formula & space group & system & functional & result \\
\hline
Ba4N2HI & R-3m & +0.75% uniaxial strain along [0001] & DFT (r2SCAN) & unit-cell edge length a 4.109 Å; lattice parameter c 45.99 Å; density 5.224 g/cm^3; mean NN distance 2.934 Å; shortest I nearest-neighbour distance 3.650 Å; distance from iodine to the furthest atom in its first coordination sphere 3.650 Å \\
Hf$_{3}$Te$_{5}$Se & R3, No. 146 & - & optB88-vdW & bulk modulus B 29 GPa \\